Computed values

According to PBE+D3, ordered Ge0.5Si0.5O2 (Cmmm) (+1.5% biaxial strain in the (001) plane) has a calculated band gap of 2.37 eV.
At the SevenNet-l3i5+D3(BJ) (machine-learned potential) level, indium nitride (InN) (-0.5% biaxial strain in the (11-20) plane) shows a lowest optical phonon at the zone centre (negative if imaginary) of 84.55 cm⁻¹.